{"compound": "TlBe2(BO3)F2", "space_group": "R32", "method": "r²SCAN", "D_calc [g/cc]": 4.74, "E_hull (compound itself excluded from the hull) [meV atom⁻¹]": -26, "cohesion energy [eV per atom]": 5.69}